Simulation summary

- Sc7Rh2Te2 in No. 44: DFT-r2SCAN mean Bader basin volume (Sc) 13.7 Å³, mean Bader basin volume (Rh) 36.8 Å³, mean Bader basin volume (Te) 36.3 Å³
- Tl3RhO6 in R-3: DFT-r2SCAN reflectance (450 nm) 27 %, reflectance (550 nm) 32 %, reflectance (633 nm) 32 %, reflectance (650 nm) 32 %
- Bi3O2F5 in No. 62: DFT-HSE06 computed band gap 4.63 eV
- Sn4GeTe5 in No. 166: r2SCAN+rVV10 energy above hull 14 meV/atom, cohesive energy 3.27 eV/atom, density 6.44 g/cm³, formation energy with spin-orbit coupling -0.214 eV/atom
- Y3NiIn3Ge2 in No. 189: DFT-r2SCAN shear modulus 46.1 GPa, Young's modulus 116 GPa, Poisson ratio 0.26, density 6.96 g/cm³, hydrostatic bulk modulus 81.3 GPa, universal anisotropy index 0.45
- BaIn2As in No. 99: r2SCAN+rVV10 states at the Fermi level per eV per atom of its element (Ba 5d) 0.22, states at the Fermi level per eV per atom of its element (In 5s) 0.031, states at the Fermi level per eV per atom of its element (In 5p) 0.20, states at the Fermi level per eV per atom of its element (As 4s) 0.010, states at the Fermi level per eV per atom of its element (As 4p) 0.14
- Sr5Pa5O18 in No. 2: DFT-r2SCAN states at Fermi level with spin-orbit coupling 0.26 per eV per atom
- SrMg2AuSn in No. 107: DFT-r2SCAN colour CIELAB (L*) 82, colour CIELAB (a*) -4, colour CIELAB (b*) 2, colour CIELAB (C*) 5
- Y2GaSi2 in No. 71: DFT-r2SCAN interband ε2 (3 eV) 14, interband ε2 (5 eV) 9.7
- RbSbH2Cl8 in No. 2: r2SCAN+rVV10 mean Bader charge (Rb) 0.90 e, mean Bader charge (Sb) 2.37 e, mean Bader charge (H) 0.37 e, mean Bader charge (Cl) -0.50 e
- La4RuAg in No. 15: DFT-r2SCAN field gradient Vzz (Ru) -8.83 ×10²¹ V/m², field gradient's asymmetry (Ru) 0.54, quadrupole coupling size (Ru) 98.2 MHz, highest NQR line (Ru) 28.0 MHz, field gradient Vzz (Ag) -2.15 ×10²¹ V/m², field gradient's asymmetry (Ag) 0.92
- Sc5Rh6Au in No. 71: DFT-r2SCAN computed band gap 0.00 eV
- BaCa2Al in No. 99: DFT-r2SCAN electrons per atom (filled shells, Ba 5p) 6.0, band centre from the Fermi level (filled shells, Ba 5p) -14.25 eV, electrons per atom (filled shells, Al 3p) 3.0, band centre from the Fermi level (filled shells, Al 3p) -1.15 eV
- Ca3MgGa in No. 221: DFT-r2SCAN states at the Fermi level per eV per atom of its element (Ca 3d) 0.54, states at the Fermi level per eV per atom of its element (Ga 4s) 0.012, states at the Fermi level per eV per atom of its element (Ga 4p) 0.62
- ScHf2Al9 in No. 123: DFT-r2SCAN formation energy -0.44 eV/atom
- VBrCl3 in No. 11: r2SCAN+U+rVV10 mean Bader basin volume (V) 10.0 Å³, mean Bader basin volume (Br) 37.7 Å³, mean Bader basin volume (Cl) 33.4 Å³